Computed values

With LAK on r2SCAN geometries, we obtain for a Ga atom (bonded to 5 O at 1.81 to 2.10 Å) in amorphous Ga-Zn oxide (Ga:Zn = 5:1) (defect-free, quenched sample 2) (remark: such values missed their lab check; a learned potential made the glass) a quadrupole coupling C_Q of ⁷¹Ga of -19.0 MHz.

Calculations on S on O's site in monoclinic HfO2 in P21/c (on the O site with 3 Hf neighbours at a mean 2.08 Å, net spin 0 μB at charge +2 and 1 μB at charge +1) with DD-r2SCAN (remark: it has rearranged away from the named sites; a lower electronic state was found; one charge is never the lowest (negative U); such barriers missed their lab check, and real ones can be far lower) yield a Marcus capture barrier (electron capture at charge +2) of 0.17 eV.

With transition-state theory on rev-vdW-DF2//r2SCAN+rVV10, we obtain for tetrakis(tert-butoxo)hafnium adsorbed on Cu2O(100) with 5.6 bridging OH per nm² (a model of copper's native oxide) (1.43 nm² cell, gas at 10 Pa) (remark: not checked against measurements; crowded by its periodic images; includes a rearrangement of the surface) a log10 of the equilibrium fractional coverage by the intact molecule, ignoring reactions (250 °C) of -11.5.

With optB88-vdW//rev-vdW-DF2, we obtain for the CH3 adsorbate on the Al/Sc-terminated Al3Sc(111) facet (remark: the same calculation in rev-vdW-DF2 missed its lab check on binding energies) a harmonic free energy of adsorption at 10 Pa (200 °C) of -0.91 eV, a harmonic free energy of adsorption at 10 Pa (300 °C) of -0.67 eV and a harmonic free energy of adsorption at 10 Pa (400 °C) of -0.44 eV.